First-principles data

When extra O atom at an interstitial site near the SiO2/Si3N4 interface (3.0 Å into the amorphous SiO2 from interface 1, bonded to 2 Si at charge 0, bonded to 2 Si at charge -2) is calculated with r2SCAN (remark: one site in one model; a metastable level in HSE06; the defect moves or rebonds away from this site; its depth differs with its charge; the same calculation in HSE06 missed its lab check), the 0/-1 trap level above the valence band edge of amorphous Si3N4 is 0.91 eV.
We ran HISS on an N vacancy near the interface of amorphous Al2O3 on amorphous Si3N4 (4.1 Å into the amorphous Si3N4 from interface 2, at a site bonded to 2 Si) (remark: one site in one model; the same calculation in HSE06 missed its lab check) and found that its +1/0 trap level above the valence band edge of amorphous Si3N4 is 3.41 eV and its 0/-1 trap level above the valence band edge of amorphous Si3N4 is 3.63 eV.